Q: What does r2SCAN give for a Ga atom (with a share of the trapped electrons; neighbours O at 1.91, 1.91 and 2.05 Å; nearest metal Ga at 2.47 Å; 2.55 Å from the defect) at interstitial H (charge -1; as a hydroxyl; nearest metals Ga at 2.3 Å, Zn at 2.4 Å, Ga at 2.6 Å, Ga at 3.1 Å and Zn at 3.2 Å) in a-Ga-Zn-O (cation ratio Ga:Zn = 5:1) (remark: not checked against measurements; a learned potential made the glass; metals trap two of the electrons; without the cell's charged background, about 0.2 eV higher per unit of positive charge; with the core hole its sign may differ)?
A: The ΔE_B(Ga 1s, initial state) with respect to the pristine-film Ga average is -0.03 eV and the initial-state Ga 1s core-level binding energy shift relative to the same atom in the defect-free structure is -0.11 eV.

Q: What does r2SCAN give for a Ga atom (bonded to 5 O; 2.24 Å from the defect) at an O vacancy (charge +2; the missing O was bonded to 3 Ga; nearest metals Ga at 1.6 Å, Ga at 2.1 Å, Ga at 2.2 Å, Ga at 3.1 Å and Ga at 3.3 Å) in amorphous Ga2O3 (remark: not checked against measurements; a learned potential made the glass; includes a lasting rearrangement of the glass; without the cell's charged background, about 0.2 eV higher per unit of positive charge; with the core hole its sign may differ)?
A: The ΔE_B(Ga 1s, initial state) with respect to the pristine-film Ga average is 0.34 eV and the initial-state Ga 1s core-level binding energy shift relative to the same atom in the defect-free structure is 0.04 eV.

Task: estimate the r2SCAN result for a Ga atom (bonded to 4 O; 3.76 Å from the defect) at an O vacancy holding two H (charge 0; as two H on metals; the missing O was bonded to 4 Zn; nearest metals Zn at 1.6 Å, Zn at 1.8 Å, Zn at 2.3 Å, Zn at 2.6 Å and Zn at 3.4 Å) in a-Ga-Zn-O (cation ratio Ga:Zn = 1:2) (remark: not checked against measurements; a learned potential made the glass; with the core hole its sign may differ).
Answer: ΔE_B(Ga 1s, initial state) with respect to the pristine-film Ga average -0.37 eV and initial-state Ga 1s core-level binding energy shift relative to the same atom in the defect-free structure -0.33 eV

Q: What does r2SCAN give for a Ga atom (bonded to 5 O; 2.57 Å from the defect) at interstitial H (charge +1; as a hydroxyl; nearest metals Zn at 2.3 Å, Ga at 2.6 Å, Ga at 2.6 Å, Zn at 2.6 Å and Zn at 2.7 Å) in a-Ga-Zn-O (cation ratio Ga:Zn = 1:1) (remark: not checked against measurements; a learned potential made the glass; without the cell's charged background, about 0.2 eV higher per unit of positive charge; with the core hole its sign may differ)?
A: The ΔE_B(Ga 1s, initial state) with respect to the pristine-film Ga average is 0.16 eV and the initial-state Ga 1s core-level binding energy shift relative to the same atom in the defect-free structure is 0.28 eV.

Task: estimate the r2SCAN result for a Ga atom (bonded to 4 O; 3.30 Å from the defect) at interstitial H (charge -1; as H on metal; nearest metals Ga at 1.7 Å, Ga at 1.8 Å, Ga at 2.6 Å, Zn at 2.7 Å and In at 3.1 Å) in non-crystalline In–Ga–Zn oxide with [In]:[Ga]:[Zn] = 1:4:1 (remark: not checked against measurements; a learned potential made the glass; usually not the lowest form at this charge; without the cell's charged background, about 0.2 eV higher per unit of positive charge; with the core hole its sign may differ).
Answer: ΔE_B(Ga 1s, initial state) with respect to the pristine-film Ga average 0.01 eV and initial-state Ga 1s core-level binding energy shift relative to the same atom in the defect-free structure 0.02 eV

Q: What does r2SCAN give for a Ga atom (bonded to 4 O; 3.06 Å from the defect) at an O vacancy holding one H (charge -1; as H on metal; the missing O was bonded to 2 In, 1 Ga and 1 Zn; nearest metals In at 1.8 Å, In at 2.2 Å, Ga at 2.4 Å, Zn at 2.8 Å and Zn at 3.4 Å) in non-crystalline In–Ga–Zn oxide with [In]:[Ga]:[Zn] = 2:1:3 (remark: not checked against measurements; a learned potential made the glass; it may ionize in a larger cell; metals trap two of the electrons, and in HSE06 such forms are almost never as stable as charge +1; includes a lasting rearrangement of the glass; without the cell's charged background, about 0.2 eV higher per unit of positive charge; with the core hole its sign may differ)?
A: The ΔE_B(Ga 1s, initial state) with respect to the pristine-film Ga average is -0.25 eV and the initial-state Ga 1s core-level binding energy shift relative to the same atom in the defect-free structure is -0.12 eV.

Task: estimate the r2SCAN result for a Ga atom (bonded to 5 O; to 4 O without the defect; 2.64 Å from the defect) at interstitial H (charge -1; as a hydroxyl; nearest metals Zn at 2.5 Å, Ga at 2.5 Å, Ga at 2.6 Å, Zn at 2.9 Å and Ga at 3.1 Å) in amorphous In-Ga-Zn oxide (In:Ga:Zn = 1:2:1) (remark: not checked against measurements; a learned potential made the glass; it may ionize in a larger cell; metals trap two of the electrons, and in HSE06 such forms are almost never as stable as charge +1; includes a lasting rearrangement of the glass; without the cell's charged background, about 0.2 eV higher per unit of positive charge; with the core hole its sign may differ).
Answer: ΔE_B(Ga 1s, initial state) with respect to the pristine-film Ga average -0.28 eV and initial-state Ga 1s core-level binding energy shift relative to the same atom in the defect-free structure -0.38 eV

Task: estimate the r2SCAN result for a Ga atom (bonded to 4 O; 3.01 Å from the defect) at an O vacancy holding two H (charge 0; as two H on metals; the missing O was bonded to 1 Ga and 2 Zn; nearest metals Ga at 1.9 Å, Zn at 1.9 Å, Zn at 2.1 Å, Zn at 3.1 Å and Ga at 3.3 Å) in non-crystalline In–Ga–Zn oxide with [In]:[Ga]:[Zn] = 1:1:2 (remark: not checked against measurements; a learned potential made the glass; with the core hole its sign may differ).
Answer: ΔE_B(Ga 1s, initial state) with respect to the pristine-film Ga average -0.21 eV and initial-state Ga 1s core-level binding energy shift relative to the same atom in the defect-free structure 0.00 eV

Task: estimate the r2SCAN result for a Ga atom (neighbours O at 1.86, 1.89, 1.92 and 2.04 Å; H at 1.82 Å; nearest metal Ga at 3.05 Å; 1.82 Å from the defect) at an O vacancy holding one H (charge -1; as H on metal; the missing O was bonded to 3 Ga; nearest metals Ga at 1.9 Å, Ga at 2.1 Å, Ga at 2.2 Å, Ga at 3.2 Å and Ga at 3.3 Å) in a-In-Ga-O (cation ratio In:Ga = 1:5) (remark: not checked against measurements; a learned potential made the glass; metals trap two of the electrons, and in HSE06 such forms are almost never as stable as charge +1; without the cell's charged background, about 0.2 eV higher per unit of positive charge; with the core hole its sign may differ).
Answer: ΔE_B(Ga 1s, initial state) with respect to the pristine-film Ga average -0.10 eV and initial-state Ga 1s core-level binding energy shift relative to the same atom in the defect-free structure 0.28 eV

Task: estimate the r2SCAN result for a Ga atom (bonded to 4 O; 3.45 Å from the defect) at interstitial H (charge -1; as a hydroxyl; nearest metals Ga at 2.6 Å, Ga at 2.7 Å, In at 2.9 Å, Ga at 3.0 Å and Ga at 3.4 Å) in glassy InGaZnO4 (remark: not checked against measurements; a learned potential made the glass; metals trap two of the electrons, and in HSE06 such forms are almost never as stable as charge +1; includes a lasting rearrangement of the glass; without the cell's charged background, about 0.2 eV higher per unit of positive charge; with the core hole its sign may differ).
Answer: ΔE_B(Ga 1s, initial state) with respect to the pristine-film Ga average 0.33 eV and initial-state Ga 1s core-level binding energy shift relative to the same atom in the defect-free structure -0.14 eV

Q: What does r2SCAN give for a Ga atom (with a share of the trapped electrons; neighbours O at 1.88, 1.94 and 1.95 Å; nearest metal In at 2.73 Å; 1.62 Å from the defect) at an O vacancy holding one H (charge -1; as H on metal; the missing O was bonded to 2 In and 1 Ga; nearest metals Ga at 1.6 Å, In at 1.9 Å, In at 2.4 Å, In at 3.1 Å and Ga at 3.1 Å) in a-In-Ga-O (cation ratio In:Ga = 2:1) (remark: not checked against measurements; a learned potential made the glass; metals trap two of the electrons, and in HSE06 such forms are almost never as stable as charge +1; without the cell's charged background, about 0.2 eV higher per unit of positive charge; with the core hole its sign may differ)?
A: The ΔE_B(Ga 1s, initial state) with respect to the pristine-film Ga average is 0.00 eV and the initial-state Ga 1s core-level binding energy shift relative to the same atom in the defect-free structure is -0.04 eV.

Task: estimate the r2SCAN result for a Ga atom (with a share of the trapped electrons; neighbours O at 1.87, 2.08 and 2.11 Å; nearest metal In at 2.96 Å; 3.32 Å from the defect) at an O vacancy holding one H (charge -1; as H on metal; the missing O was bonded to 3 In and 1 Ga; nearest metals Ga at 1.9 Å, In at 2.4 Å, In at 2.6 Å, In at 2.7 Å and In at 3.1 Å) in a-In-Ga-O (cation ratio In:Ga = 1:1) (remark: not checked against measurements; a learned potential made the glass; it may ionize in a larger cell; metals trap two of the electrons, and in HSE06 such forms are almost never as stable as charge +1; includes a lasting rearrangement of the glass; without the cell's charged background, about 0.2 eV higher per unit of positive charge; with the core hole its sign may differ).
Answer: ΔE_B(Ga 1s, initial state) with respect to the pristine-film Ga average 0.01 eV and initial-state Ga 1s core-level binding energy shift relative to the same atom in the defect-free structure -0.12 eV